Computed values

a vacant Ta site in amorphous Ta₅₀N₃₂O₁₈ (averaged over sites) was studied in PBEsol on r2SCAN geometries (remark: not checked against measurements; a learned potential made the glass; sites were chosen for an easy hop of the host's atom), where its barrier for a neighbouring Ta atom to hop in equals 1.48 eV.